DFT results

Within r²SCAN+rVV10, an unsupported ultrathin film of rutile-phase SnO$_{2}$ (P42/mnm) consisting of 4 cation planes parallel to (110) (each face: 1 O sites substituted by 2 F per site, 2×1 cell, 43 Å²) (remark: not checked against measurements) is found to have a layer-averaged bond length for cation layer 1 (layer 1 outermost, both faces averaged) of 2.048 Å and a layer-averaged bond length for cation layer 2 (layer 1 outermost, both faces averaged) of 2.061 Å.